Task: estimate the r2SCAN+rVV10//rev-vdW-DF2 result for the formation of Ru(PF3)4* and PF3* from Ru(PF3)5* on ruthenium (0001) precovered with NH at an areal density of 5.7 × 10¹⁴ cm⁻² (slab area 1.59 × 10⁻¹⁴ cm² per cell) (remark: the same calculation in rev-vdW-DF2 missed its lab check on clean surfaces' barriers; only an estimate, as no saddle converged; the clean surface's value is doubtful).
Answer: change in apparent activation energy relative to the clean surface, both measured from the gas phase 1.09 eV

Task: estimate the RPBE//rev-vdW-DF2 result for the reaction CO* → C* + O* on Si-terminated TaSi2(10-12) precovered with 5.9 O per nm² (1.53 nm² cell) (remark: the barrier may be too high, as the path starts above the reactants' lowest state; the surface itself rearranges).
Answer: change in apparent activation energy relative to the clean surface, both measured from the gas phase 0.09 eV

Task: estimate the RPBE//rev-vdW-DF2 result for H loss from SiH3CH3* to give SiH2CH3* and H* on the Si-terminated (111) facet of CoSi2 already carrying 16.1 Si adatoms per nm² (slab area 1.12 × 10⁻¹⁴ cm² per cell) (remark: it binds differently on the clean surface).
Answer: change in apparent activation energy relative to the clean surface, both measured from the gas phase 0.22 eV

Task: estimate the optB88-vdW//rev-vdW-DF2 result for the reaction Si2H6* → SiH3SiH2* + H* on Si-terminated tetragonal MoSi2(112) precovered with 1.8 C6H6 per nm² (slab area 1.65 × 10⁻¹⁴ cm² per cell) (remark: the same calculation in rev-vdW-DF2 missed its lab check on clean surfaces' barriers; DFT didn't follow the whole path; the clean surface's cell may differ in width; it binds differently on the clean surface).
Answer: change in apparent activation energy relative to the clean surface, both measured from the gas phase -0.21 eV

Task: estimate the r2SCAN+rVV10//rev-vdW-DF2 result for the reaction Si2Cl6* → 2 SiCl3* on Ni/Si-terminated NiSi(111) precovered with 5.2 Cl per nm² (slab area 1.16 × 10⁻¹⁴ cm² per cell) (remark: the same calculation in rev-vdW-DF2 missed its lab check on clean surfaces' barriers; the search may have missed a lower arrangement of the layer; only an estimate, as no saddle converged; the clean surface's value is doubtful).
Answer: change in apparent activation energy relative to the clean surface, both measured from the gas phase 2.09 eV

Q: What does optB88-vdW//rev-vdW-DF2 give for the reaction MoO2(acac)2* → MoO2(CH3C(O)CC(CH3)O)(acac)* + H* on Mo(110) precovered with 14.3 Zn per nm² (1.75 nm² cell, acac: acetylacetonate) (remark: the same calculation in rev-vdW-DF2 missed its lab check on clean surfaces' barriers; it binds differently on the clean surface)?
A: The change in apparent activation energy relative to the clean surface, both measured from the gas phase is 5.44 eV.

Q: What does optB88-vdW//rev-vdW-DF2 give for adsorbed MoBr4 reacting with adsorbed H to give adsorbed MoBr3 plus adsorbed HBr on the Si-terminated (110) surface of Mo3Si precovered with 14.8 H per nm² (slab area 1.35 × 10⁻¹⁴ cm² per cell) (remark: the same calculation in rev-vdW-DF2 missed its lab check on clean surfaces' barriers; the barrier may be too high, as the path starts above the reactants' lowest state; the layer rearranges into a higher form than its reference, and a lower one may exist; the clean surface's value is doubtful)?
A: The change in apparent activation energy relative to the clean surface, both measured from the gas phase is 1.49 eV.

Q: What does r2SCAN+rVV10//rev-vdW-DF2 give for the reaction Ir(CH2CHCHCH2)(Cp)* → Ir(CH2CHCHCH2)* + (Cp)* on Ir(111) precovered with 5.6 NH per nm² (slab area 1.61 × 10⁻¹⁴ cm² per cell) (remark: the same calculation in rev-vdW-DF2 missed its lab check on clean surfaces' barriers; the layer has a lower arrangement that the search missed; counts from the reactant's rearranged layer; the top may be too high, as its layer is in a higher form than the reactant's; the search may have missed a lower arrangement of the layer; DFT didn't follow the whole path; it binds differently on the clean surface; the clean surface's value is doubtful)?
A: The change in apparent activation energy relative to the clean surface, both measured from the gas phase is 1.97 eV.

Q: What does RPBE//rev-vdW-DF2 give for the reaction RhCp(CO)2* + O* → Rh(cyclo[CCHCHCHCH])(CO)2* + OH* on Rh(211) precovered with 7.9 O per nm² (slab area 1.78 × 10⁻¹⁴ cm² per cell) (remark: the barrier may be too high, as the path starts above the reactants' lowest state; the layer rearranges into a higher form than its reference, and a lower one may exist; the clean surface's cell may differ in width)?
A: The change in apparent activation energy relative to the clean surface, both measured from the gas phase is 3.92 eV.

Q: What does RPBE//rev-vdW-DF2 give for the reaction SiH3N(CH3)2* → SiH2N(CH3)2* + H* on Si-terminated NiSi2(111) precovered with 15.6 Ni per nm² (1.15 nm² cell) (remark: it binds differently on the clean surface)?
A: The change in apparent activation energy relative to the clean surface, both measured from the gas phase is -1.02 eV.

Q: What does r2SCAN+rVV10//rev-vdW-DF2 give for SiH3N(CH3)2* dissociation to N(CH3)2* and SiH3* on the Si-terminated NbSi2(10-12) surface at a precoverage of 5.2 I nm⁻² (slab area 1.53 × 10⁻¹⁴ cm² per cell) (remark: the same calculation in rev-vdW-DF2 missed its lab check on clean surfaces' barriers; the layer rearranges into a higher form than its reference, and a lower one may exist; it binds differently on the clean surface; further bonds break past the saddle)?
A: The change in apparent activation energy relative to the clean surface, both measured from the gas phase is 2.28 eV.

Q: What does r2SCAN+rVV10//rev-vdW-DF2 give for the reaction Ru(dmbd)(CO)3* → Ru(CH3C(CH2)C(CH2)CH2)(CO)3* + H* on Al-terminated RuAl(100) precovered with 1.9 CH3CH(CH2)CH3 per nm² (1.61 nm² cell, dmbd: 2,3-dimethylbutadiene) (remark: the same calculation in rev-vdW-DF2 missed its lab check on clean surfaces' barriers; DFT didn't follow the whole path; it binds differently on the clean surface)?
A: The change in apparent activation energy relative to the clean surface, both measured from the gas phase is 0.26 eV.